First-principles data

a shorted capacitor of wurtzite Al0.67Sc0.33N (0001) between Pt(111) electrodes, 8 cation planes thick, ordered alloy with zigzag chains of the rarer cation, fcc Pt strained to fit the film, abrupt single-domain model, with 1/3 N added for each outermost cation at its top interface, polarized away from the top interface, planes counted from the interface that the polarization points away from / r²SCAN+rVV10 (remark: not checked against measurements) / DOS at the Fermi level in cation layer 7: 0.010 per eV per cation / DOS at the Fermi level in cation layer 8: 0.017 per eV per cation
tetragonal (P4mm) BaTiO3(001) sandwiched between RuO2-terminated SrRuO3(001) electrodes under short-circuit conditions, 17 cation planes thick, ending in BaO, cubic perovskite SrRuO3 strained to fit the film, abrupt single-domain model, planes counted from the interface that the polarization points away from / r²SCAN+rVV10 (remark: not checked against measurements) / DOS at the Fermi level in cation layer 7: 9.9e-07 per eV per cation / DOS at the Fermi level in cation layer 8: 1.7e-06 per eV per cation / DOS at the Fermi level in cation layer 9: 1.4e-07 per eV per cation / DOS at the Fermi level in cation layer 10: 1.3e-05 per eV per cation / DOS at the Fermi level in cation layer 11: 1.4e-06 per eV per cation / DOS at the Fermi level in cation layer 12: 0.00022 per eV per cation
polar Pca2_1 Hf0.5Zr0.5O2(001) slab between the (110) faces of two molybdenum electrodes shorted together, 8 cation planes thick, ordered alloy, bcc Mo strained to fit the film, abrupt single-domain model, polarization counted from cubic fluorite, with Y in place of all the outermost cations and 1/2 O removed for each outermost cation at its top interface, polarized toward the top interface, planes counted from the interface that the polarization points away from / r²SCAN+rVV10 (remark: not checked against measurements) / DOS at the Fermi level in cation layer 7: 0.012 per eV per cation / DOS at the Fermi level in cation layer 8: 0.17 per eV per cation
orthorhombic (Pca2_1) Hf0.5Zr0.5O2(001) ferroelectric capacitor with Ti-terminated TiN(111) electrodes at zero bias, 8 cation planes thick, ordered alloy, rock-salt TiN strained to fit the film, abrupt single-domain model, polarization counted from cubic fluorite, with Ti in place of all the outermost cations at its top interface, polarized toward the top interface, planes counted from the interface that the polarization points away from / r²SCAN+rVV10 (remark: not checked against measurements; the film became distorted at an interface) / DOS at the Fermi level in cation layer 7: 0.14 per eV per cation / DOS at the Fermi level in cation layer 8: 0.96 per eV per cation